Within r2SCAN+rVV10 with HSE06 band edges, Pnma MoO3(100) on Ibam SiSe2(010) is found to have a VBM of the film relative to the substrate of -2.19 eV and a CBM of the film relative to the substrate of -1.65 eV. Within r2SCAN+rVV10, P63/mmc PdTe(0001) on P2/c InTaO4(010) is found to have a minimum distance across the interface d_min of 2.82 Å.